Calculations on the reaction of [In(NH<sub>3</sub>)<sub>2</sub>(H<sub>2</sub>O)<sub>4</sub>]³⁺ with NH<sub>3</sub> in water to yield [In(NH<sub>3</sub>)<sub>3</sub>(H<sub>2</sub>O)<sub>3</sub>]³⁺ and H<sub>2</sub>O with ωB97M-V/SMD//B3LYP-D4 with 12 explicit outer waters (remark: this method missed its lab check; the method's mean absolute error on like measurements is 1.8 log units) yield a log₁₀ K<sub>bind</sub> (25 °C) of 4.1 and a standard Gibbs free energy change for the reaction at 25 °C of -23.3 kJ/mol. With rev-vdW-DF2, we obtain for the CO adsorbate on the Co/Si-terminated CoSi<sub>2</sub>(110) facet (remark: this method missed its lab check) a binding energy to the surface (negative if bound) of -1.72 eV and a formation energy referenced to gas-phase CH<sub>4</sub>, H<sub>2</sub>O and H<sub>2</sub> of 1.03 eV.